Crystal  Space group  Functional  Remark  Pd₃Sn–Pd₃In mixing energy (Pm3̄m endmembers as reference) [meV atom⁻¹]
Pd₉InSn₂  P3̄m1, trigonal  revTPSS  doubtful: it includes the strain energy of another functional's geometry  0.387